We ran r2SCAN on a disordered solid solution of Mo0.5W0.5C in P-6m2, hexagonal and found that its mean nearest neighbour distances (W–C) is 2.19 Å and its mean nearest neighbour distances (Mo–C) is 2.20 Å.

When dilute-limit Si incorporation in Chevrel-phase BaMo6S8 is calculated with r2SCAN (remark: it replaces S), the heat of solution at saturation is 2.01 eV and the change of volume is -3.4 Å³ per solute atom.